DFT results

rev-vdW-DF2 gives atomic F adsorbed on Si-terminated C54-TiSi2(111) precovered with 13.2 F per nm² (slab cell with a surface area of 1.36 nm²) (remark: the surface itself rearranges; the layer rearranges into a lower form than its reference; the layer has a lower arrangement that the search missed; the search may have missed a lower arrangement of the layer; may include a further rebuilding of the surface; the layer is metastable) an adsorbate net charge from Bader charge analysis of -0.84 e, an adsorption-induced work function shift Δφ of 0.11 eV and a highest harmonic vibrational frequency of the adsorbate of 507 cm^-1.
rev-vdW-DF2 predicts that SiHI2 adsorbed on Ni/Si-terminated NiSi(111) precovered with 1.9 dmap per nm² (1.54 nm² cell, dmap: 1-dimethylamino-2-propoxide) (remark: the layer has a lower arrangement that the search missed) has an adsorbate net charge from Bader charge analysis of -0.43 e, an adsorption-induced work function shift Δφ of 0.59 eV and a highest harmonic vibrational frequency of the adsorbate of 2120 cm^-1.
rev-vdW-DF2 gives MoCl4 on Si-terminated Mo3Si(110) with 8.9 preadsorbed Si atoms per nm² (slab cell with a surface area of 1.35 nm²) an adsorbate net charge from Bader charge analysis of -1.47 e, an adsorption-induced work function shift Δφ of 0.30 eV and a highest harmonic vibrational frequency of the adsorbate of 309 cm^-1.
rev-vdW-DF2 predicts that AlH(CH3)2 on Al/Sc-terminated Al3Sc(111) + 2.5 Me-amd/nm² precoverage (2.03 nm² cell, Me-amd: N,N'-dimethylacetamidinate) has an adsorbate net charge from Bader charge analysis of -0.70 e, an adsorption-induced work function shift Δφ of 0.49 eV and a highest harmonic vibrational frequency of the adsorbate of 3025 cm^-1.
r2SCAN+rVV10 gives CH4 adsorbed on the bare (10-10) facet of Ru (molecular adsorption, coverage 1.09 nm⁻²) a Q_Bader(adsorbate), net of 0.00 e and a ΔWF on adsorption of -0.44 eV.
rev-vdW-DF2 predicts that adsorbed Al(C2H5)3 on CoAl(110) (mixed Al/Co termination, CO precoverage 4.4 nm⁻²) (slab cell with a surface area of 0.91 nm²) (remark: a bond is so stretched that an adsorbate may be little more than its pieces; a pose with a barely broken bond is lower; an adsorbed state may be short-lived; it may split as it lands) has an adsorbate net charge from Bader charge analysis of 0.32 e, an adsorption-induced work function shift Δφ of -0.61 eV and a highest harmonic vibrational frequency of the adsorbate of 3039 cm^-1.
rev-vdW-DF2 gives PtOCp adsorbed on Pt(111) (remark: an adsorbate's ring lies on the surface, and has nearly left its metal) an adsorbate net charge from Bader charge analysis of -0.25 e, a Δφ on adsorption at 1.29 nm² per adsorbate of -0.96 eV and a highest harmonic vibrational frequency of the adsorbate of 3097 cm^-1.
r2SCAN+rVV10 gives HBr on NH2/H-terminated AlN(10-10), one NH2 per top Al and one H per top N (molecular adsorption, coverage 1.08 nm⁻²) (remark: at best metastable, as a reacted form is lower in r2SCAN+rVV10) a Q_Bader(adsorbate), net of -0.01 e and a ΔE_vac on adsorption of -0.11 eV.
rev-vdW-DF2 gives adsorbed Al(CH3)2 on the aluminum-terminated (100) surface of RuAl already bearing 11.2 CO per square nanometer (slab cell with a surface area of 1.07 nm²) (remark: the layer rearranges into a higher form than its reference, and a lower one may exist; an adsorbed state may be short-lived) an adsorbate net charge from Bader charge analysis of 0.90 e, an adsorption-induced work function shift Δφ of -0.02 eV and a highest harmonic vibrational frequency of the adsorbate of 3117 cm^-1.
r2SCAN+rVV10 predicts that InMe3 adsorbed on fluorinated rutile GeO2(110), with 5.6 terminal F and 5.6 bridging F per nm² (molecular adsorption, coverage 0.93 nm⁻²) (remark: partly dissociated, with a bond stretched by over 18%; the gap nearly closes, so it's sensitive to the cell and method; at best metastable, as a reacted form is lower in r2SCAN+rVV10) has a Q_Bader(adsorbate), net of 0.91 e, a ΔE_vac on adsorption of -2.63 eV and an adsorbate magnetic moment, Hirshfeld spin analysis, magnitude of 0.98 μB.
rev-vdW-DF2 predicts that atomic Al adsorbed on Al-terminated Al3Ti(110) precovered with 5.7 Al(CH3) per nm² (slab cell with a surface area of 1.4 nm²) (remark: the layer rearranges into a lower form than its reference; the search may have missed a lower arrangement of the layer) has an adsorbate net charge from Bader charge analysis of -0.15 e, an adsorption-induced work function shift Δφ of 0.05 eV and a highest harmonic vibrational frequency of the adsorbate of 206 cm^-1.
rev-vdW-DF2 predicts that atomic C adsorbed on Al/Cu-terminated θ-CuAl2(101) (remark: the surface itself rearranges) has an adsorbate net charge from Bader charge analysis of -2.64 e, a Δφ on adsorption at 1.41 nm² per adsorbate of -0.04 eV and a highest harmonic vibrational frequency of the adsorbate of 607 cm^-1.
rev-vdW-DF2 predicts that atomic N adsorbed on Al/Ni-terminated NiAl(110) precovered with 7.5 Al(CH3) per nm² (0.94 nm² cell) has an adsorbate net charge from Bader charge analysis of -1.77 e, an adsorption-induced work function shift Δφ of -0.08 eV and a highest harmonic vibrational frequency of the adsorbate of 509 cm^-1.
rev-vdW-DF2 predicts that CH3CH adsorbed on Al/Cu-terminated η2-CuAl(001) (axes b < c < a) has an adsorbate net charge from Bader charge analysis of -1.29 e, a Δφ on adsorption at 1.23 nm² per adsorbate of 0.10 eV and a highest harmonic vibrational frequency of the adsorbate of 2946 cm^-1.
rev-vdW-DF2 predicts that SiH3SiH2 adsorbed on (100)-oriented, Co/Si-terminated CoSi after prior adsorption of 8.5 Cl atoms per nm² (slab cell with a surface area of 1.17 nm²) (remark: the surface itself rearranges; the layer rearranges into a higher form than its reference, and a lower one may exist) has an adsorbate net charge from Bader charge analysis of 0.30 e, an adsorption-induced work function shift Δφ of 0.01 eV and a highest harmonic vibrational frequency of the adsorbate of 2160 cm^-1.
rev-vdW-DF2 predicts that Mo((CH3)3CN)(N(CH3)2) adsorbed on Mo/Si-terminated tetragonal MoSi2(110) has an adsorbate net charge from Bader charge analysis of -0.66 e, a Δφ on adsorption at 1.25 nm² per adsorbate of -0.92 eV and a highest harmonic vibrational frequency of the adsorbate of 3005 cm^-1.
rev-vdW-DF2 gives HfH(NH) adsorbed on Hf/N-terminated HfN(100) an adsorbate net charge from Bader charge analysis of -0.58 e, a Δφ on adsorption at 1.03 nm² per adsorbate of 0.28 eV and a highest harmonic vibrational frequency of the adsorbate of 3434 cm^-1.
r2SCAN+rVV10 gives WF6 adsorbed on InP(100)-(2×2), ending in P dimers with one H each (molecular adsorption, coverage 0.72 nm⁻²) a Q_Bader(adsorbate), net of -0.51 e and a ΔE_vac on adsorption of 0.69 eV.
r2SCAN+rVV10 gives H2 adsorbed on GaN(0001), with NH2 on three in four of the top Ga atoms and NH3 on the rest (coverage 0.95 per nm², intact) (remark: the slab has an unscreened polarization field) a Q_Bader(adsorbate), net of -0.01 e and a ΔE_vac on adsorption of 0.02 eV.
rev-vdW-DF2 gives Rh(cyclo[CH2CH2CHCHCH2CHCHCH])(EtCp) adsorbed on Rh(100) (remark: a bond is so stretched that an adsorbate may be little more than its pieces) an adsorbate net charge from Bader charge analysis of -0.30 e, a Δφ on adsorption at 1.82 nm² per adsorbate of -1.11 eV and a highest harmonic vibrational frequency of the adsorbate of 3082 cm^-1.
rev-vdW-DF2 gives SiH4 adsorbed on Si-terminated CoSi2(111) precovered with 1.3 iPr-amd per nm² (1.49 nm² cell, iPr-amd: N,N'-diisopropylacetamidinate) an adsorbate net charge from Bader charge analysis of 0.00 e, an adsorption-induced work function shift Δφ of 0.06 eV and a highest harmonic vibrational frequency of the adsorbate of 2182 cm^-1.
rev-vdW-DF2 gives cyclo[C(CCH2)CHCHCHCH] adsorbed on Ru/Si-terminated CsCl-type RuSi(110) precovered with 14.4 Si per nm² (slab cell with a surface area of 0.97 nm²) an adsorbate net charge from Bader charge analysis of -2.42 e, an adsorption-induced work function shift Δφ of -0.50 eV and a highest harmonic vibrational frequency of the adsorbate of 3110 cm^-1.
r2SCAN+rVV10 gives CoCp2 adsorbed on bare θ-TaN(0001), ending in Ta (molecular adsorption, coverage 1.12 nm⁻²) (remark: partly dissociated, with a bond stretched by over 18%; the surface is metastable, as it has a lower form) a Q_Bader(adsorbate), net of -4.16 e, a ΔWF on adsorption of -1.97 eV and an adsorbate magnetic moment, Hirshfeld spin analysis, magnitude of 1.68 μB.
r2SCAN+rVV10 gives CoCp2 adsorbed on bare bixbyite Y2O3(111) (molecular adsorption, coverage 0.52 nm⁻²) (remark: partly dissociated, with a bond stretched by over 18%) a Q_Bader(adsorbate), net of -0.17 e, a ΔE_vac on adsorption of -0.12 eV and an adsorbate magnetic moment, Hirshfeld spin analysis, magnitude of 0.97 μB.
r2SCAN+rVV10 gives acetylacetone (enol) adsorbed on hydroxylated monoclinic ZrO2(-111), with 2.3 terminal OH, 2.3 bridging OH and 2.3 H2O per nm² (coverage 0.75 per nm², intact) (remark: at best metastable, as a reacted form is lower in r2SCAN+rVV10) a Q_Bader(adsorbate), net of 0.05 e and a ΔE_vac on adsorption of -1.05 eV.
r2SCAN+rVV10 predicts that CoCp2 adsorbed on bare bixbyite In2O3(111) (coverage 0.56 per nm², intact) (remark: a self-trapped state could be lower; the gap nearly closes, so it's sensitive to the cell and method) has a Q_Bader(adsorbate), net of 0.86 e, a ΔE_vac on adsorption of -2.40 eV and an adsorbate magnetic moment, Hirshfeld spin analysis, magnitude of 0.00 μB.
r2SCAN+rVV10 predicts that InMe3 adsorbed on hydroxylated MgO(111), with 13.1 bridging OH per nm² (molecular adsorption, coverage 1.09 nm⁻²) has a Q_Bader(adsorbate), net of -0.08 e and a ΔE_vac on adsorption of 1.53 eV.
rev-vdW-DF2 gives (CH3)2NNH2 adsorbed on Mo(110) with an F precoverage of 10.7 nm⁻² (slab cell with a surface area of 1.12 nm²) (remark: the layer rearranges into a higher form than its reference, and a lower one may exist; the layer has a lower arrangement that the search missed) an adsorbate net charge from Bader charge analysis of 0.26 e, an adsorption-induced work function shift Δφ of -1.05 eV and a highest harmonic vibrational frequency of the adsorbate of 3290 cm^-1.
r2SCAN+rVV10 predicts that CoCp(CO)2 adsorbed on Ir(111), with a quarter layer of O in fcc hollows (2×2) (coverage 0.98 per nm², intact) (remark: at best metastable, as a reacted form is lower in r2SCAN+rVV10; a bond of the surface opens) has a Q_Bader(adsorbate), net of 0.12 e and a ΔWF on adsorption of -0.97 eV.
rev-vdW-DF2 gives WOF4 adsorbed on the Si-terminated (112) surface of tetragonal WSi2 precovered with Si at 14.5 nm⁻² (slab cell with a surface area of 1.24 nm²) (remark: an adsorbed state may be short-lived; the search may have missed a lower arrangement of the layer) an adsorbate net charge from Bader charge analysis of -0.24 e, an adsorption-induced work function shift Δφ of 0.65 eV and a highest harmonic vibrational frequency of the adsorbate of 1000 cm^-1.
r2SCAN+rVV10 predicts that the AsH3/GaAs(110) adsorption system with a bare substrate (molecular adsorption, coverage 0.74 nm⁻²) has a Q_Bader(adsorbate), net of 0.13 e and a ΔE_vac on adsorption of -0.49 eV.
rev-vdW-DF2 gives AlH(hfac)* on Cu(111) (hfac: hexafluoroacetylacetonate) an adsorbate net charge from Bader charge analysis of 0.40 e, a Δφ on adsorption at 1.41 nm² per adsorbate of -0.19 eV and a highest harmonic vibrational frequency of the adsorbate of 3162 cm^-1.